Computed values

According to r2SCAN meta-GGA, Zr10In3Sb3 (P-62m) has a ρ of 7.42 g cm⁻³, a formation energy ΔEcp relative to the most competing phases of 4 meV atom⁻¹, an energy of cohesion of 5.09 eV per atom and a total DOS at the Fermi energy of 0.48 per eV per atom.

At the r2SCAN meta-GGA level, Sr2Pt4SiAs2 (I-4m2) shows a ρ of 10.34 g cm⁻³, a formation energy ΔEcp relative to the most competing phases of 141 meV atom⁻¹, an energy of cohesion of 4.97 eV per atom and a total DOS at the Fermi energy of 0.53 per eV per atom.

According to r2SCAN+rVV10, K3BiO4 (P-1) has a ρ of 4.39 g cm⁻³, a formation energy ΔEcp relative to the most competing phases of 12 meV atom⁻¹ and an energy of cohesion of 3.57 eV per atom.

At the r2SCAN meta-GGA level, PbNiF4 (P2_1/c) shows a ρ of 6.94 g cm⁻³, a formation energy ΔEcp relative to the most competing phases of 11 meV atom⁻¹ and an energy of cohesion of 4.24 eV per atom.

According to r2SCAN meta-GGA, CaHf2N3 (Pnma) has a ρ of 9.91 g cm⁻³, a formation energy ΔEcp relative to the most competing phases of 85 meV atom⁻¹, an energy of cohesion of 6.64 eV per atom and a total DOS at the Fermi energy of 0.16 per eV per atom.

At the r2SCAN meta-GGA level, normal spinel magnesium indium sulfide shows a ρ of 4.04 g cm⁻³, a formation energy ΔEcp relative to the most competing phases of -10 meV atom⁻¹ and an energy of cohesion of 3.65 eV per atom. In the lab, it shows a density of 4.132 g/cm³ (spinel, X-ray density).

At the r2SCAN meta-GGA level, PtIn2 (Fm-3m) (without spin polarization) shows a ρ of 10.74 g cm⁻³, an energy of cohesion of 4.09 eV per atom and a total DOS at the Fermi energy of 0.366 per eV per atom. In experiments on PtIn2 (damiaoite, Fm-3m), the density is 10.94 g/cm³.

According to r2SCAN+U+rVV10, Cu2VO3(AsO4) (Cc) has a ρ of 4.34 g cm⁻³ and a formation energy ΔEcp relative to the most competing phases of 20 meV atom⁻¹.